AM05 run on aluminium orthophosphate (I-4, No. 82), +2.4% uniaxial strain along [110], other dimensions held finished: average electron effective mass = 1.46 m_e
TPSS run on ScInO3 (R3c) finished: average electron effective mass = 0.38 m_e
PBE run on Sn2CO6 (C2, No. 5) finished: average electron effective mass = 0.42 m_e
LDA (VWN) run on ordered Sc0.5In0.5N (R-3m, No. 166) finished: average electron effective mass = 0.70 m_e
PBE+D4 run on ordered ZnS0.8Se0.2 (R3m, No. 160) finished: average electron effective mass = 0.16 m_e
PBEsol run on ordered PbZr0.5Ti0.5O3 (R3m, No. 160), -3% uniaxial strain along [0001], other dimensions held (remark: doubtful) finished: average electron effective mass = 1.09 m_e
r2SCAN run on LuAl2GaO6 (R3) finished: average electron effective mass = 0.38 m_e
LAK run on ordered ZnS0.5Se0.5 (P3m1, No. 156) finished: average electron effective mass = 0.19 m_e